DFT results

Mg<sub>3</sub>MnScN<sub>4</sub> (#11) | r²SCAN | calculated density: 3.55 g/cm^3 | E<sub>hull</sub> (compound itself excluded from the hull): 84 meV/atom | cohesive energy per atom: 4.58 eV atom⁻¹ | N(E<sub>F</sub>): 0.07 per eV per atom
BaSr<sub>2</sub>Tc<sub>3</sub>O<sub>9</sub> (#74) | HSE06 | magnetic moment per atom: 0.00 μB/atom
Ta2Ni3CuGa2 (Pn-3m), compare: mixture | PBEsol | volume calculated with the PBEsol functional: 13.05 Å^3/atom | formation energy calculated with the PBEsol functional: -0.285 eV atom⁻¹
Mn<sub>2</sub>NF<sub>3</sub> (#216) | r2SCAN+U+rVV10 | V/N: 14.7 Å^3/atom
Cu<sub>2</sub>TiO<sub>4</sub> (#12) | r2SCAN+U | V/N: 10.9 Å^3/atom
V<sub>5</sub>Rh<sub>3</sub> (#115), j: 0.9, double counting: fixed, bands: pbesol, kelvin: 600 | PBEsol+DMFT at 600 K with J = 0.9 eV and a fixed double counting | DMFT magnetic-ion character of the band-edge states (lesser of the two edge values, 0 if there is no gap or a broad band defines it): 0.00 %
CaRu<sub>2</sub> (#227) | r²SCAN | calculated density: 7.49 g/cm^3 | cohesive energy per atom: 4.79 eV atom⁻¹ | N(E<sub>F</sub>): 0.864 per eV per atom
Fe<sub>2</sub>TiS<sub>4</sub> (#164) | r²SCAN | formation energy: -0.90 eV atom⁻¹
HfN (#166), along: 0 0 1 | PBEsol | ideal tensile strength (ITS): 74.0 GPa | elongation at peak tensile stress: 24 %
MgCdZn<sub>2</sub>O<sub>4</sub> (#121) | derived from G0W0@HSE06 | one-shot GW bandgap correction ΔE<sub>g</sub> on top of HSE06: 0.95 eV
K<sub>3</sub>Mn<sub>5</sub>Al<sub>2</sub>Ge<sub>2</sub>O<sub>18</sub> (#1) | r2SCAN+rVV10 | magnetic moment per atom: 0.00 μB/atom
Nb<sub>2</sub>VO<sub>5</sub> (#29) | r2SCAN+U | formation energy: -2.73 eV atom⁻¹